Computed values

Compound & Case & Method & Remark & avg. initial-state O 1s CLS vs. mean BE in the a-HfO$_2$ interior [eV] & min ΔE$_B$(O 1s, initial state) relative to the amorphous HfO$_2$ interior mean [eV] & Maximum O 1s binding-energy shift in the initial-state approximation, referenced to the mean in the amorphous HfO$_2$ interior [eV] \\
\hline
all-amorphous HfO$_2$-on-InGaZn$_4$O$_7$ stack & model's 4 O atoms bonded to three Hf and one Zn in the amorphous HfO2 in a stack & PBEsol on HSE06 geometries & atoms' shifts narrowly missed their lab check; one small model of the interface & 0.14 & 0.04 & 0.29 \\